clean (111) surface of rhodium, surface Rh atom (bonded to 9 Rh, and to Cl of the adsorbate; level with the adsorbate-free surface's top heavy atom; one of 3 alike) beside adsorbed atomic Cl, adsorbed at an areal density of 1.01/nm² by r2SCAN on r2SCAN+rVV10 geometries => Bader effective charge of rhodium in the ground state 0.07 e, final-state Bader charge of Rh, including the core-hole charge -0.06 e